Calculated properties

When AlCr3Ni12 (P4/mmm) is calculated with r²SCAN, the magnetization is 0.38 T and the spin polarisation P(EF) is 86 %.

We ran r²SCAN on F12Mg3Rb2Y (R-3m) and found that its magnetization is 0.040 T and its spin polarisation P(EF) is -100 %.

We ran r²SCAN on MgTi2V (P4/mmm) and found that its magnetization is 0.19 T and its spin polarisation P(EF) is -43 %.

When Mn2Ti3 (P4/mmm) is calculated with r²SCAN, the magnetization is 0.24 T and the spin polarisation P(EF) is -53 %.